MgZn3S4 (space group P-43m, #215), (100) surface / the study of adsorption in HSE06 (starting from r²SCAN's structures) / adsorption energy E_ads of CO calculated with the HSE06 hybrid functional -0.14 eV
ZnSiBi2 (space group I-42d) / r²SCAN / mean atomic volume 30.6 Å3/atom